Crystal, System, Method, Remark, "Gibbs energy of the transition state relative to the separated reactants (2 Ge-O bonds form, Ge-Ge breaks and O-O breaks, 25 °C) [kJ/mol]"
the aqueous oxidation of the Ge-Ge bond of GeH2(GeH3)-GeH3 (a cluster model of germanium) by H2O2, "3 further explicit waters, etchant at 1 mol/L, one-step oxidation", DLPNO-CCSD(T)/CBS//B3LYP-D4 plus ωB97M-V/SMD solvation, this method missed its lab check, 188.0